Relaxed structures from a DFT study of C on O's site in La2O3 (P-3m1)

They can include metastable forms and reference structures, such as a clean host or a free molecule. Learned potentials proposed many of the starting structures, and made any amorphous part.

A periodic cell (CLa48O71, charge +2, net moment 2 μB), relaxed in HSE06:
120
Lattice="0 13.6321 0 11.8057 -6.816 0 0 -6.816 -12.254" pbc="T T T"
O 9.768 -10.166 -12.243
O 3.961 -6.833 -12.201
O 7.844 -6.814 -12.241
O 1.936 -3.392 -12.188
O 3.942 0.015 -12.236
O 0.01 0.128 -12.192
O 5.957 3.37 -12.25
C 0.147 6.629 -12.158
O 9.688 -3.429 -12.143
O 7.819 -0.029 -12.147
O 10.888 0.574 -11.8
O 0.039 5.38 -11.513
La 11.802 -4.612 -10.883
La 9.516 -1.197 -10.8
La 7.784 2.33 -10.752
La 2.266 5.772 -10.758
La 9.828 -7.955 -10.734
La 5.964 -7.93 -10.718
La 7.872 -4.576 -10.73
La 3.993 -4.491 -10.707
La 0.155 -4.398 -10.722
La 1.977 -1.089 -10.723
La 5.827 -1.092 -10.716
La 3.914 2.276 -10.738
O 7.878 -9.079 -10.053
O 9.87 -5.688 -10.104
O 0.01 -2.197 -10.062
O 1.928 1.154 -10.08
O 5.885 1.165 -10.057
O 5.905 -5.683 -10.046
O 2.051 -5.628 -10.031
O 7.702 -2.333 -10.025
O 3.905 -2.246 -10.043
O 4.052 4.521 -10.043
O 11.792 -4.284 -8.533
O 9.914 -1.153 -8.484
O 1.902 5.623 -8.404
O 11.763 -11.364 -8.35
O 5.916 -7.944 -8.254
O 9.845 -7.926 -8.277
O 7.902 -4.556 -8.267
O 1.952 -1.096 -8.26
O 5.879 -1.102 -8.254
O 3.907 2.276 -8.262
O 7.908 2.255 -8.347
O 3.962 -4.524 -8.243
La 9.899 -5.625 -7.691
La 1.901 1.21 -7.679
La 1.97 7.947 -7.651
La 11.798 -9.078 -7.634
La 5.926 -5.677 -7.633
La 7.855 -2.266 -7.633
La 3.92 -2.247 -7.625
La 9.821 1.123 -7.565
La 5.899 1.162 -7.647
La 7.89 4.542 -7.634
La 3.935 4.552 -7.632
La 11.793 -2.213 -7.423
O 11.797 -6.621 -6.226
O 1.933 -3.446 -6.16
O 9.902 -3.327 -6.165
O 7.969 -0.018 -6.174
O 11.779 -0.012 -6.157
O 9.815 3.367 -6.157
O 3.842 6.77 -6.151
O 7.874 -6.84 -6.09
O 5.978 -3.385 -6.127
O 3.929 0.006 -6.073
O 1.872 3.434 -6.142
O 5.91 3.386 -6.132
La 3.91 -4.566 -4.658
La 7.82 -4.538 -4.657
La 2.009 -1.119 -4.664
La 9.788 -7.914 -4.639
La 5.898 -1.151 -4.625
La 9.818 -1.131 -4.561
La 3.964 2.243 -4.638
La 0.006 2.269 -4.597
La 7.874 2.272 -4.62
La 11.799 2.278 -4.634
La 1.99 5.677 -4.566
La 5.903 5.664 -4.639
O 11.795 -9.053 -4.074
O 9.813 -5.65 -4.007
O 3.939 -2.301 -4.012
O 7.875 -2.267 -3.951
O 1.976 1.137 -3.974
O 5.924 1.12 -3.976
O 3.935 4.524 -3.964
O 7.869 4.537 -3.968
O 5.872 7.932 -4.016
O 1.948 7.951 -3.961
O 11.803 -2.266 -3.934
O 9.838 1.142 -3.945
O 7.8 -4.541 -2.216
O 2.007 -1.165 -2.231
O 5.882 -1.147 -2.182
O 3.955 2.258 -2.194
O 7.862 2.269 -2.184
O 11.79 2.276 -2.17
O 5.899 5.677 -2.191
O 9.822 5.688 -2.164
O 3.944 9.069 -2.23
O 9.843 -1.124 -2.135
O 0.002 2.257 -2.139
O 1.967 5.668 -2.135
La 9.751 -5.616 -1.605
La 3.948 -2.32 -1.566
La 2.012 1.124 -1.583
La 7.837 4.518 -1.554
La 5.865 7.942 -1.551
La 0.02 11.345 -1.64
La 7.855 -2.273 -1.517
La 11.801 -2.287 -1.524
La 5.908 1.125 -1.527
La 9.811 1.133 -1.532
La 3.954 4.524 -1.524
La 1.985 7.958 -1.532
O 5.841 3.397 -0.032
O 2.106 10.106 0

A periodic cell (CLa48O71, charge +3, net moment 1 μB), relaxed in HSE06:
120
Lattice="0 13.6321 0 11.8057 -6.816 0 0 -6.816 -12.254" pbc="T T T"
O 9.798 -10.206 -12.212
O 2.004 -3.405 -12.204
O 5.899 -3.443 -12.184
O 0.01 0.011 -12.247
La 9.788 -7.96 -10.787
La 11.759 -4.577 -10.768
La 0.027 -4.522 -10.78
La 7.802 -4.523 -10.757
La 9.881 -1.152 -10.773
La 5.979 -1.107 -10.792
La 7.929 2.288 -10.757
La 5.894 -7.951 -10.697
La 3.934 -4.493 -10.731
La 1.947 -1.131 -10.748
La 3.944 2.212 -10.708
La 1.959 5.649 -10.737
O 7.851 -9.09 -10.06
O 11.778 -9.065 -10.119
O 1.986 -5.711 -10.108
O 9.768 -5.676 -10.137
O 7.908 -2.266 -10.106
O 3.979 -2.199 -10.118
O 1.949 1.117 -10.06
O 9.899 1.131 -10.122
O 5.94 1.159 -10.092
O 0.011 4.509 -10.091
O 3.928 4.489 -10.083
O 5.852 -5.67 -10.027
O 5.874 -7.955 -8.266
O 9.808 -7.92 -8.338
O 11.763 -4.58 -8.326
O 0.051 -4.514 -8.333
O 7.818 -4.512 -8.279
O 5.997 -1.09 -8.315
O 9.861 -1.126 -8.321
O 7.92 2.264 -8.308
O 1.98 5.635 -8.307
O 3.864 -4.475 -8.193
O 1.958 -1.197 -8.213
O 3.942 2.204 -8.248
La 11.684 -9.065 -7.734
La 5.892 -5.702 -7.659
La 9.774 -5.664 -7.672
La 7.955 -2.251 -7.682
La 4.074 -2.158 -7.743
La 9.902 1.15 -7.679
La 1.914 1.157 -7.675
La 5.982 1.189 -7.678
La 0 4.504 -7.656
La 1.932 7.843 -7.73
La 3.93 4.485 -7.642
La 7.864 4.55 -7.642
O 7.91 -6.836 -6.168
O 11.778 0.036 -6.16
O 1.925 3.421 -6.177
O 9.861 3.385 -6.17
C 1.911 -3.445 -6.053
O 9.845 -3.387 -6.136
O 7.823 -0.038 -6.06
O 5.933 3.388 -6.127
O 0.005 0.076 -6.047
O 3.986 6.783 -6.047
O 5.795 -3.374 -5.945
O 3.911 -0.142 -5.941
O 2.821 -2.919 -5.453
La 4.116 -4.885 -4.656
La 6.006 -1.087 -4.731
La 1.769 -0.81 -4.656
La 9.828 -7.938 -4.61
La 7.892 -4.536 -4.599
La 11.743 -4.453 -4.591
La 9.826 -1.135 -4.598
La 11.687 2.198 -4.556
La 3.957 2.271 -4.592
La 7.86 2.262 -4.602
La 5.948 5.572 -4.595
La 1.965 5.661 -4.6
O 7.893 -2.27 -3.967
O 5.915 1.142 -3.969
O 3.938 4.521 -3.955
O 1.966 7.963 -4.014
O 0.023 11.346 -4.026
O 9.836 -5.665 -3.94
O 11.793 -2.22 -3.931
O 9.802 1.12 -3.92
O 1.923 1.3 -3.909
O 7.913 4.512 -3.945
O 6.026 7.822 -3.924
O 5.728 -1.243 -2.38
O 2.099 -1.142 -2.331
O 3.999 9.194 -2.339
O 7.874 -4.532 -2.167
O 3.948 2.263 -2.154
O 11.788 2.256 -2.181
O 1.985 5.703 -2.171
O 9.878 5.679 -2.187
O 11.79 -4.509 -2.109
O 9.808 -1.129 -2.135
O 7.848 2.25 -2.149
O 5.916 5.634 -2.131
La 2.01 7.991 -1.564
La 0.056 11.368 -1.574
La 9.836 -5.675 -1.52
La 7.805 -2.266 -1.549
La 11.791 -2.224 -1.502
La 1.97 1.146 -1.492
La 5.88 1.067 -1.544
La 9.817 1.142 -1.482
La 3.941 4.534 -1.514
La 7.915 4.52 -1.514
La 5.928 7.938 -1.502
La 3.94 -2.291 -1.281
O 0.104 -0.075 -0.057
O 2.007 10.226 -0.08
O 5.867 -3.365 -0.039
O 3.966 -0.076 -0.019
O 7.723 -0.068 -0.044
O 9.851 3.412 -0.028
O 7.87 6.825 -0.011
O 3.944 6.946 -0.048

A periodic cell (CLa48O71, charge +1, net moment 1 μB), relaxed in HSE06:
120
Lattice="0 13.6321 0 11.8057 -6.816 0 0 -6.816 -12.254" pbc="T T T"
O 9.806 -10.22 -12.239
O 5.906 -3.45 -12.244
O 7.842 0.039 -12.225
La 9.822 -7.987 -10.771
La 11.774 -4.551 -10.76
La 0.043 -4.539 -10.763
La 7.847 -4.535 -10.777
La 1.964 -1.111 -10.758
La 5.93 -1.105 -10.763
La 5.916 -7.956 -10.7
La 3.959 -4.529 -10.749
La 9.842 -1.136 -10.748
La 3.939 2.256 -10.716
La 7.904 2.263 -10.739
La 1.945 5.677 -10.711
O 9.806 -5.704 -10.155
O 7.871 -9.107 -10.061
O 1.995 -5.686 -10.096
O 5.912 -5.686 -10.071
O 0.007 -2.266 -10.136
O 7.876 -2.273 -10.12
O 11.789 -2.279 -10.084
O 3.947 -2.241 -10.148
O 9.887 1.138 -10.101
O 1.955 1.155 -10.093
O 5.912 1.156 -10.078
O 3.928 4.54 -10.089
O 5.901 -7.954 -8.265
O 9.837 -7.947 -8.342
O 11.778 -4.559 -8.324
O 0.043 -4.523 -8.3
O 3.972 -4.526 -8.3
O 7.883 -4.545 -8.342
O 1.976 -1.102 -8.32
O 5.93 -1.12 -8.31
O 9.827 -1.119 -8.308
O 7.905 2.245 -8.288
O 3.931 2.277 -8.298
O 1.965 5.663 -8.302
La 11.785 -9.064 -7.688
La 5.944 -5.679 -7.668
La 9.819 -5.696 -7.676
La 7.891 -2.292 -7.674
La 3.968 -2.233 -7.699
La 1.955 1.177 -7.675
La 5.91 1.164 -7.657
La 9.898 1.151 -7.658
La 1.987 7.924 -7.673
La 11.792 -2.278 -7.644
La 3.928 4.54 -7.642
La 7.889 4.531 -7.638
O 7.92 -6.832 -6.162
O 1.929 3.429 -6.161
O 9.835 3.413 -6.151
O 11.778 -6.799 -6.096
O 6.043 -3.406 -6.102
O 9.84 -3.399 -6.131
O 11.78 -0.011 -6.15
O 3.998 0.088 -6.089
O 5.917 3.392 -6.121
O 3.922 6.781 -6.086
C 2.056 -3.358 -5.992
O 7.797 -0.052 -6.036
O 3.145 -2.734 -5.315
La 5.982 -1.101 -4.754
La 3.956 -4.823 -4.667
La 1.747 -0.977 -4.67
La 9.786 -7.937 -4.589
La 7.862 -4.526 -4.618
La 11.75 -4.501 -4.601
La 9.833 -1.124 -4.603
La 3.95 2.237 -4.619
La 7.88 2.257 -4.604
La 1.947 5.624 -4.589
La 5.911 5.604 -4.6
La 0.005 9.096 -4.581
O 7.874 -2.247 -3.957
O 5.932 1.113 -3.963
O 9.848 1.14 -3.951
O 5.964 7.86 -3.957
O 9.823 -5.67 -3.935
O 11.779 -2.262 -3.925
O 1.924 1.232 -3.95
O 3.934 4.515 -3.949
O 7.867 4.514 -3.932
O 11.725 4.574 -3.897
O 1.945 7.862 -3.898
O 5.699 -1.26 -2.393
O 2.065 -1.174 -2.282
O 3.948 9.189 -2.284
O 7.845 -4.527 -2.169
O 3.949 2.236 -2.174
O 7.865 2.24 -2.156
O 0.007 9.096 -2.162
O 11.783 -4.54 -2.141
O 9.812 -1.131 -2.15
O 1.975 5.642 -2.129
O 5.894 5.654 -2.141
O 9.806 5.698 -2.127
La 7.798 -2.257 -1.555
La 5.886 1.053 -1.556
La 9.81 -5.661 -1.513
La 11.785 -2.267 -1.499
La 1.963 1.13 -1.527
La 9.853 1.139 -1.522
La 3.936 4.499 -1.514
La 7.866 4.513 -1.503
La 1.983 7.946 -1.522
La 5.889 7.951 -1.531
La 0.006 11.382 -1.523
La 3.903 -2.288 -1.282
O 7.721 -0.101 -0.074
O 5.86 -3.362 -0.019
O 3.973 -0.059 -0.025
O 0.079 -0.039 -0.027
O 1.986 3.35 -0.002
O 9.842 3.405 -0.012
O 0.017 6.83 -0.02
O 3.942 6.922 -0.027
O 1.988 10.252 -0.016

A periodic cell (CLa48O71, net moment 2 μB), relaxed in HSE06:
120
Lattice="0 13.6321 0 11.8057 -6.816 0 0 -6.816 -12.254" pbc="T T T"
O 5.899 -10.216 -12.244
O 9.79 -10.077 -12.239
O 5.908 -3.4 -12.244
O 9.817 -3.427 -12.244
O 2.017 -3.26 -12.239
O 1.99 3.389 -12.244
La 5.916 -7.951 -10.733
La 9.822 -7.948 -10.732
La 3.945 -4.515 -10.724
La 7.87 -4.538 -10.747
La 9.809 -1.161 -10.7
La 1.985 -1.132 -10.732
La 5.891 -1.135 -10.733
La 0.001 2.289 -10.742
La 3.937 2.278 -10.747
La 7.862 2.301 -10.724
La 1.998 5.655 -10.7
La 0 -4.455 -10.645
O 7.858 -9.079 -10.054
O 1.975 -5.656 -10.08
O 5.895 -5.679 -10.094
O 9.846 -5.673 -10.096
O 3.949 -2.263 -10.054
O 7.833 -2.275 -10.068
O 1.961 1.143 -10.096
O 5.912 1.137 -10.094
O 9.832 1.16 -10.08
O 0.001 4.543 -10.072
O 3.974 4.541 -10.068
O 0.001 -2.222 -10.025
O 5.908 -7.94 -8.282
O 9.825 -7.948 -8.275
O 3.945 -4.536 -8.295
O 7.877 -4.542 -8.316
O 1.982 -1.132 -8.275
O 5.899 -1.124 -8.282
O 9.828 -1.135 -8.267
O 0.001 2.279 -8.313
O 3.93 2.274 -8.316
O 7.862 2.281 -8.295
O 1.979 5.681 -8.267
O 0.001 -4.528 -8.211
La 9.837 -5.673 -7.663
La 1.97 1.143 -7.663
La 5.915 -5.67 -7.643
La 3.94 -2.268 -7.626
La 7.851 -2.277 -7.632
La 0.001 -2.234 -7.604
La 5.892 1.146 -7.643
La 9.817 1.14 -7.634
La 0.001 4.55 -7.649
La 3.956 4.539 -7.632
La 7.867 4.548 -7.626
La 1.989 7.956 -7.634
O 5.948 -3.42 -6.154
O 0 0.011 -6.155
O 5.859 3.396 -6.153
O 7.879 -6.784 -6.121
O 2.009 -3.408 -6.123
O 9.859 -3.427 -6.126
O 3.928 0.032 -6.121
O 7.87 0.017 -6.131
O 1.948 3.389 -6.126
O 9.797 3.408 -6.123
O 0.001 6.768 -6.092
O 3.937 6.833 -6.131
La 0.001 2.267 -4.721
La 9.818 -7.959 -4.635
La 3.934 -4.553 -4.627
La 7.878 -4.547 -4.614
La 1.989 -1.144 -4.635
La 5.929 -1.13 -4.616
La 9.861 -1.143 -4.616
La 3.929 2.269 -4.614
La 7.873 2.264 -4.627
La 1.946 5.673 -4.616
La 5.878 5.686 -4.616
La 0.001 9.08 -4.628
O 3.98 -2.283 -3.997
O 7.893 -2.271 -3.974
O 5.905 1.133 -3.965
O 9.843 1.137 -3.971
O 3.914 4.545 -3.974
O 7.827 4.533 -3.997
O 5.902 7.949 -3.965
O 1.963 7.953 -3.971
O 0.001 11.352 -4.013
O 9.872 -5.672 -3.929
O 1.935 1.143 -3.929
O 0.001 4.489 -3.912
O 2.02 -1.198 -2.273
O 9.787 5.618 -2.272
O 7.818 -4.533 -2.182
O 5.923 -1.138 -2.185
O 9.86 -1.117 -2.195
O 3.989 2.283 -2.181
O 7.878 2.264 -2.188
O 1.947 5.7 -2.195
O 5.884 5.678 -2.185
O 0.001 9.078 -2.183
O 3.929 9.08 -2.188
La 0.001 11.356 -1.56
La 9.683 -5.78 -1.509
La 3.964 -2.292 -1.544
La 7.899 -2.271 -1.523
La 2.124 1.036 -1.509
La 5.931 1.125 -1.525
La 9.842 1.143 -1.526
La 3.907 4.545 -1.523
La 7.843 4.524 -1.544
La 0.001 4.613 -1.493
La 5.876 7.941 -1.525
La 1.965 7.959 -1.526
O 0.001 1.226 -0.545
O 3.944 -0.001 -0.065
O 7.863 6.815 -0.065
C 0.001 13.546 -0.064
O 7.876 -0.001 -0.003
O 0.001 6.762 -0.049
O 3.931 6.815 -0.003

A periodic cell (CLa48O71, charge +1, net moment 3 μB), relaxed in HSE06:
120
Lattice="0 13.6321 0 11.8057 -6.816 0 0 -6.816 -12.254" pbc="T T T"
La 5.931 -7.964 -10.738
La 9.836 -7.924 -10.731
La 3.918 -4.554 -10.744
La 7.85 -4.562 -10.732
La 0.002 -4.435 -10.671
La 9.749 -1.192 -10.678
La 1.971 -1.108 -10.731
La 5.876 -1.147 -10.738
La 0.001 2.292 -10.737
La 3.957 2.254 -10.732
La 7.89 2.262 -10.745
La 2.058 5.626 -10.679
O 7.892 -9.093 -10.091
O 1.924 -5.705 -10.104
O 5.891 -5.692 -10.092
O 9.834 -5.662 -10.081
O 3.915 -2.277 -10.09
O 7.832 -2.295 -10.064
O 0.001 -2.225 -10.05
O 5.917 1.124 -10.093
O 9.885 1.11 -10.106
O 1.973 1.154 -10.081
O 3.974 4.521 -10.065
O 0.001 4.588 -10.097
O 5.922 -7.96 -8.304
O 9.839 -7.931 -8.283
O 3.916 -4.555 -8.322
O 7.854 -4.554 -8.287
O 0.001 -4.507 -8.273
O 9.806 -1.157 -8.289
O 1.968 -1.115 -8.283
O 5.885 -1.144 -8.304
O 0.001 2.29 -8.301
O 3.953 2.262 -8.287
O 7.892 2.261 -8.323
O 2.001 5.66 -8.29
La 5.881 -5.696 -7.649
La 9.83 -5.658 -7.642
La 3.92 -2.281 -7.645
La 7.835 -2.282 -7.615
La 0.001 -2.237 -7.607
La 5.927 1.121 -7.649
La 9.84 1.125 -7.647
La 1.977 1.157 -7.642
La 3.972 4.534 -7.616
La 7.887 4.535 -7.645
La 0.001 4.554 -7.642
La 1.968 7.942 -7.647
O 7.858 0.004 -6.152
O 0.001 6.808 -6.161
O 3.949 6.819 -6.151
O 7.858 -6.819 -6.104
O 1.99 -3.408 -6.127
O 5.884 -3.408 -6.127
O 9.834 -3.409 -6.127
O 0.001 0.007 -6.093
O 3.949 -0.004 -6.103
O 1.974 3.408 -6.128
O 5.923 3.407 -6.127
O 9.817 3.408 -6.128
La 9.84 -7.942 -4.608
La 3.92 -4.536 -4.609
La 7.836 -4.534 -4.639
La 9.83 -1.158 -4.613
La 1.967 -1.126 -4.607
La 5.881 -1.121 -4.605
La 0.001 2.261 -4.612
La 3.972 2.282 -4.64
La 7.887 2.28 -4.61
La 1.977 5.658 -4.612
La 5.926 5.695 -4.606
La 0.001 9.052 -4.647
O 9.806 -5.66 -3.965
O 7.854 -2.263 -3.968
O 5.923 1.143 -3.951
O 9.839 1.114 -3.971
O 2.002 1.156 -3.966
O 0.001 4.526 -3.954
O 3.953 4.553 -3.968
O 1.968 7.93 -3.971
O 5.885 7.96 -3.951
O 0.001 11.322 -3.981
O 3.915 -2.261 -3.932
O 7.892 4.555 -3.933
O 7.833 -4.521 -2.19
O 9.834 -1.154 -2.174
O 5.891 -1.125 -2.162
O 0.001 2.227 -2.157
O 3.975 2.295 -2.191
O 7.892 2.276 -2.164
O 1.973 5.661 -2.174
O 5.916 5.691 -2.162
O 9.883 5.705 -2.151
O 0.001 9.04 -2.204
O 3.915 9.092 -2.164
O 1.923 -1.111 -2.148
La 9.75 -5.626 -1.576
La 2.058 1.191 -1.577
La 0 11.25 -1.584
La 3.918 -2.263 -1.51
La 7.851 -2.254 -1.523
La 5.931 1.147 -1.516
La 9.836 1.107 -1.524
La 0.001 4.524 -1.518
La 3.957 4.562 -1.523
La 7.889 4.554 -1.511
La 1.971 7.923 -1.524
La 5.877 7.963 -1.516
O 5.904 -3.408 0
O 9.851 -3.414 -0.001
C 0.001 0 0
O 3.926 0 0
O 7.878 0 -0.001
O 1.956 3.402 0
O 5.904 3.408 0
O 9.851 3.413 0
O 0.001 6.816 0
O 3.93 6.815 0
O 7.881 6.816 -0.001
O 1.956 10.229 0

A periodic cell (CLa48O71, charge -1, net moment 1 μB), relaxed in HSE06:
120
Lattice="0 13.6321 0 11.8057 -6.816 0 0 -6.816 -12.254" pbc="T T T"
La 5.898 -7.956 -10.741
La 9.84 -7.955 -10.737
La 0.001 -4.543 -10.721
La 3.938 -4.546 -10.727
La 7.881 -4.546 -10.74
La 1.968 -1.139 -10.737
La 5.91 -1.14 -10.741
La 9.846 -1.126 -10.725
La 0.001 2.279 -10.725
La 3.927 2.27 -10.74
La 7.87 2.269 -10.727
La 1.961 5.691 -10.726
O 7.868 -9.09 -10.081
O 5.909 -5.683 -10.087
O 9.846 -5.683 -10.071
O 3.94 -2.274 -10.081
O 7.861 -2.284 -10.081
O 0.001 -2.245 -10.063
O 1.961 1.133 -10.071
O 5.898 1.133 -10.087
O 3.946 4.532 -10.081
O 1.989 -5.66 -10.021
O 9.818 1.156 -10.021
O 0.001 4.527 -10.02
O 5.897 -7.954 -8.305
O 9.829 -7.956 -8.289
O 3.96 -4.539 -8.288
O 7.879 -4.549 -8.3
O 1.979 -1.14 -8.289
O 5.911 -1.138 -8.305
O 0.001 2.265 -8.274
O 3.929 2.267 -8.3
O 7.847 2.277 -8.287
O 0.001 -4.534 -8.243
O 9.836 -1.129 -8.25
O 1.971 5.687 -8.25
La 5.916 -5.687 -7.644
La 9.842 -5.686 -7.637
La 0.001 -2.256 -7.637
La 3.946 -2.272 -7.642
La 7.873 -2.28 -7.643
La 1.966 1.13 -7.637
La 5.891 1.129 -7.644
La 9.827 1.15 -7.628
La 0.001 4.545 -7.628
La 3.934 4.536 -7.643
La 7.861 4.544 -7.642
La 1.98 7.967 -7.628
O 0.001 -0.012 -6.164
O 7.844 -6.823 -6.142
O 2.012 -3.408 -6.127
O 5.93 -3.408 -6.127
O 9.822 -3.408 -6.127
O 3.964 -0.007 -6.143
O 7.844 0.007 -6.112
O 1.985 3.408 -6.127
O 5.878 3.408 -6.127
O 9.796 3.408 -6.127
O 0.001 6.827 -6.09
O 3.964 6.823 -6.112
La 9.827 -7.967 -4.627
La 3.946 -4.544 -4.612
La 7.873 -4.537 -4.611
La 1.98 -1.151 -4.627
La 5.916 -1.129 -4.611
La 9.842 -1.131 -4.617
La 0.001 2.27 -4.626
La 3.934 2.279 -4.611
La 7.861 2.272 -4.612
La 1.966 5.685 -4.617
La 5.891 5.687 -4.611
La 0.001 9.072 -4.618
O 9.836 -5.688 -4.005
O 3.96 -2.278 -3.967
O 7.878 -2.267 -3.954
O 1.971 1.128 -4.005
O 9.829 1.14 -3.965
O 3.929 4.549 -3.954
O 7.847 4.539 -3.967
O 0.001 4.551 -3.98
O 1.979 7.956 -3.965
O 0.001 11.35 -4.012
O 5.897 1.137 -3.95
O 5.911 7.953 -3.95
O 7.861 -4.532 -2.173
O 1.99 -1.156 -2.234
O 5.909 -1.134 -2.167
O 9.846 -1.133 -2.183
O 0.001 2.289 -2.234
O 3.946 2.284 -2.173
O 7.868 2.274 -2.173
O 1.961 5.683 -2.183
O 5.898 5.683 -2.167
O 9.818 5.66 -2.234
O 0.001 9.06 -2.191
O 3.94 9.09 -2.173
La 9.846 -5.691 -1.529
La 3.938 -2.27 -1.527
La 7.881 -2.27 -1.514
La 1.961 1.125 -1.529
La 5.898 1.14 -1.513
La 9.84 1.138 -1.517
La 0.001 4.536 -1.529
La 3.927 4.546 -1.514
La 7.87 4.546 -1.527
La 1.968 7.954 -1.517
La 5.91 7.956 -1.513
La 0.001 11.358 -1.534
O 5.903 -3.408 0
O 9.832 -3.369 0.001
C 0.001 0 0
O 3.962 0 0
O 7.887 0 0
O 1.975 3.447 0
O 5.904 3.408 0
O 9.832 3.369 -0.001
O 0.001 6.816 0
O 3.921 6.816 0
O 7.845 6.816 0
O 1.975 10.184 -0.001
